Calculated properties

Within GFN1-xTB (tight binding), Mo3ReS8 in Imm2 (+1.5% biaxial strain in (010), no Poisson relaxation) (remark: doubtful: it relaxed to a cell whose proportions differ from the given one's by over 8%) is found to have a density of states within about 0.4 eV of the Fermi energy of 0.232 states/eV per atom, an E(ε) − E(0) of 4.428 meV atom⁻¹ and an average in-plane stress (tensile positive) of 2.636 GPa.
Ni4GeSi in Pmc21 (-2.4% biaxial strain parallel to (100)) was studied in DFT (PBEsol), where its density of states within about 0.4 eV of the Fermi energy equals 0.439 states/eV per atom, its E(ε) − E(0) equals 12.39 meV atom⁻¹ and its average in-plane stress (tensile positive) equals -7.822 GPa.
Within DFT (LDA), AgAuPd2In8 in P422 (remark: doubtful) is found to have a density of states within about 0.4 eV of the Fermi energy of 0.375 states/eV per atom.
Within DFT (PBEsol), tetragonal TBCCO-2201 (remark: doubtful) is found to have a density of states within about 0.4 eV of the Fermi energy of 0.118 states/eV per atom.
Ti3VO8 in Cm was studied in DFT (LDA), where its density of states within about 0.4 eV of the Fermi energy equals 0.249 states/eV per atom, its spin polarization near EF equals 79.08 % and its largest atomic spin magnetic moment equals 0.860 μB.
Within DFT (PBE), Hf2CN in Cm is found to have a density of states within about 0.4 eV of the Fermi energy of 0.221 states/eV per atom and an energy relative to the C2/m ordering of -7.998 meV atom⁻¹.
Within DFT (PBEsol), Zr3NbMo2N6 in Cm (+1% biaxial strain in the (010) plane, other dimensions held) is found to have a density of states within about 0.4 eV of the Fermi energy of 0.332 states/eV per atom, an E(ε) − E(0) of 4.578 meV atom⁻¹ and an average in-plane stress (tensile positive) of 6.680 GPa.
Within optB88-vdW, Ag5Cu2Al5 in P3m1 ([1-100], [11-20] shear strain component = +3%) (remark: doubtful) is found to have a density of states within about 0.4 eV of the Fermi energy of 0.337 states/eV per atom and an E(ε) − E(0) of 0.099 meV atom⁻¹.
Within DFT (PBEsol), AuFeSe2 in Amm2 (remark: doubtful) is found to have a density of states within about 0.4 eV of the Fermi energy of 0.601 states/eV per atom.
Within DFT (LDA), Ta2WMoSe8 in Pmm2 (+1.2% biaxial strain parallel to (010)) (remark: doubtful) is found to have a density of states within about 0.4 eV of the Fermi energy of 0.467 states/eV per atom.
Within PBE+D3(BJ), W2MoReS8 in Pmm2 (+1.5% biaxial strain parallel to (010)) is found to have a density of states within about 0.4 eV of the Fermi energy of 0.240 states/eV per atom.
Within DFT (PBEsol), Hf2NbTiO8 in P-42m (+1.5% biaxial strain parallel to (001)) (remark: doubtful) is found to have a density of states within about 0.4 eV of the Fermi energy of 0.372 states/eV per atom.
CaMg4Sc in P-6m2 (using the CaMg4Yb cell parameters) was studied in LAK, where its density of states within about 0.4 eV of the Fermi energy equals 0.794 states/eV per atom.
GaTa in Cmmm was studied in DFT (r2SCAN), where its density of states within about 0.4 eV of the Fermi energy equals 0.396 states/eV per atom.
Within PBE+D3(BJ), cadmium monosulfide in P-6m2 is found to have a density of states within about 0.4 eV of the Fermi energy of 0.179 states/eV per atom and an energy relative to wurtzite of 262.4 meV atom⁻¹.
LaRu3Si2 in P6/mmm (initial space group P63/mcm) was studied in DFT (PBEsol), where its density of states within about 0.4 eV of the Fermi energy equals 0.860 states/eV per atom and its total-energy difference E − E_P6/mmm equals 0.98 meV atom⁻¹.
Ir2Al9 in P21/c was studied in AM05, where its density of states within about 0.4 eV of the Fermi energy equals 0.227 states/eV per atom.
Within DFT (LDA), Pd8Pb3Si in P-6m2 is found to have a density of states within about 0.4 eV of the Fermi energy of 0.486 states/eV per atom.
AuSn2 in Pbca was studied in DFT (LDA), where its density of states within about 0.4 eV of the Fermi energy equals 0.396 states/eV per atom.
Experiment gives PdCo (phase not stated) an ordered moment of 1.97 μB (for Co, neutron diffraction). PdCo in R-3m was studied in DFT (PBE) (remark: not the ground state), where its density of states within about 0.4 eV of the Fermi energy equals 1.613 states/eV per atom and its largest atomic spin magnetic moment equals 1.900 μB.
SnMoSe4 in P-3m1 was studied in PBE+D3(BJ), where its density of states within about 0.4 eV of the Fermi energy equals 0.276 states/eV per atom.
WMo3Te8 in Pm (-1.5% biaxial strain parallel to (001)) was studied in DFT (r2SCAN), where its density of states within about 0.4 eV of the Fermi energy equals 0.292 states/eV per atom.
Ti2Rh5Cu2Al5 in P4mm was studied in rev-vdW-DF2, where its density of states within about 0.4 eV of the Fermi energy equals 0.503 states/eV per atom.
W2TiRuO8 in P2/m (+1% biaxial strain parallel to (001)) was studied in DFT (PBEsol), where its density of states within about 0.4 eV of the Fermi energy equals 0.444 states/eV per atom, its E(ε) − E(0) equals 1.676 meV atom⁻¹ and its average in-plane stress (tensile positive) equals 2.501 GPa.